Simulation summary

Mn$_{2}$CuGe [P4/mmm] by GGA-PBEsol → lowest optical phonon at the zone centre (negative if imaginary) 169.3 cm⁻¹
Pt$_{2}$B [Pnnm] by HSE → bulk modulus 244 GPa
InGaZnO$_{4}$ [R3m], ε_[0001] = -1%, uniaxial by GGA-PBEsol → volume 11.6 Å³ per atom
AuHg2GaTe4 [I-42m] by LDA → calculated band gap 0.00 eV
MgSiO3 [R32] by GW (G0W0@HSE06) → calculated band gap 8.74 eV [lab value: MgSiO3 (enstatite, Pbca): band gap 8.8 eV (300 K, normal-incidence specular reflectance)]
ScCd3AlO6 [R3m] by r²SCAN → volume 13.3 Å³ per atom
Co$_{2}$Fe$_{3}$ [C2/m], (001) in-plane biaxial strain of +1.2% by N12 → net magnetic moment 2.17 μB per atom
Cd3Zn2Te5 [R3m], +3% uniaxial strain along [11-20] by GGA-PBEsol → lowest optical phonon at the zone centre (negative if imaginary) 21.95 cm⁻¹
BaTiF$_{6}$ [Fm$\bar{3}$m] by vdW-DF-cx → volume 22.1 Å³ per atom
MgRh$_{3}$B [Amm2] by MACE-MPA-0 (machine-learned potential) (remark: without LO-TO splitting) → highest zone-center phonon frequency 552 cm⁻¹
Sc$_{6}$AlN$_{7}$ [R$\bar{3}$] by optB86b-vdW → volume 11.0 Å³ per atom
P$_{2}$Te [P2$_{1}$/m], using the P$_{2}$Se cell parameters by r2SCAN+D3(BJ) → mean distance to the nearest neighbour 2.315 Å, mean distance from the Te site to its 2 nearest neighbours 2.502 Å
AgHg$_{2}$GaSe$_{4}$ [I$\bar{4}$2m] by GGA-PBEsol → shear modulus (Hill average) 16.28 GPa, Young's modulus (Hill average) 44.49 GPa, elastic constant C11 69.32 GPa, elastic constant C12 49.70 GPa, elastic constant C13 49.11 GPa, elastic constant C33 65.84 GPa
Sc$_{3}$C$_{2}$ [C2/m] by HISS → density of states within about 0.4 eV of the Fermi level 0.209 states/eV per atom
CoMn$_{3}$Ni$_{4}$ [P4/mmm], ε_[110] = +0.8%, uniaxial by GGA-PBEsol (remark: not the ground state) → mean transverse strain -0.278 %
HfZr$_{3}$Cu$_{2}$ [P4mm] by r²SCAN → lattice constant a 3.202 Å, lattice constant c 11.19 Å, density 8.386 g/cm³, mean distance to the nearest neighbour 2.838 Å
Hf$_{3}$Zr$_{2}$TiAu$_{3}$Cu$_{3}$ [Cmm2] by SevenNet-0 (machine-learned potential) → transverse speed of sound in a polycrystal 1.292 km/s, elastic Debye temperature 167.2 K
Y$_{2}$AlAg [Fm$\bar{3}$m] by HSE → density of states within about 0.2 eV of the Fermi level 0.489 states/eV per atom, mean Fermi velocity 4.218 10⁵ m/s
In$_{4}$AlAs$_{4}$Sb [R3m] by PET-MAD-S 1.6 (machine-learned potential) → volume 28.5 Å³ per atom
orthorhombic C1 Mo1 N2 Nb2 [#38] by HSE → density of states within about 0.4 eV of the Fermi level 0.123 states/eV per atom
Ruddlesden-Popper Ba$_{2}$ZrO$_{4}$ [I4/mmm], (001) in-plane biaxial strain of -3% by evGW@r2SCAN → calculated band gap 5.14 eV
TiAgB [Cmcm], +1.2% biaxial strain in the (100) plane by MACE-MPA-0 (machine-learned potential) → lowest optical phonon at the zone centre (negative if imaginary) 105.0 cm⁻¹
Ba$_{2}$Ag$_{5}$SbSe$_{5}$S [Cm] by r2SCAN+rVV10 → formation energy -0.82 eV per atom
Sr$_{5}$S$_{4}$Se [C2/m] by AM05 → calculated smallest direct gap 2.627 eV
In4N3As [P3m1], -2.4% uniaxial strain along [0001] by r²SCAN → volume 18.1 Å³ per atom
YScIn [P4/nmm] by GGA-PBEsol (remark: without LO-TO splitting) → highest zone-center phonon frequency 226 cm⁻¹
BaLaCoS$_{4}$ [I4mm] by PBEsol+DMFT → largest lasting moment of a d shell in the paramagnet 0.395 μB, largest instantaneous moment of a d shell 1.417 μB, mass enhancement of the quasiparticles 1.309
Hf2RuCu [Fm-3m] by GGA-PBEsol → lowest optical phonon at the zone centre (negative if imaginary) 118.8 cm⁻¹
Sr2PdAuN [P4/mmm] by PET-MAD-S 1.6 (machine-learned potential) → volume 22.4 Å³ per atom
Al$_{6}$PAs$_{5}$ [P$\bar{4}$m2], pressurized to 4 GPa by TM → calculated smallest direct gap 1.336 eV
Zr$_{2}$InGa [P4/mmm] by LDA → density of states within about 0.2 eV of the Fermi level 0.707 states/eV per atom, mean Fermi velocity 4.059 10⁵ m/s
MnTiF$_{6}$ [R$\bar{3}$] by r²SCAN (remark: without LO-TO splitting) → highest zone-center phonon frequency 611 cm⁻¹